First-principles data

Q: What does r²SCAN give for a (001)-oriented Mn<sub>4</sub>Fe<sub>3</sub>In<sub>2</sub> surface [P-1, No. 2]?
A: The surface energy γ is 1.5 J/m^2.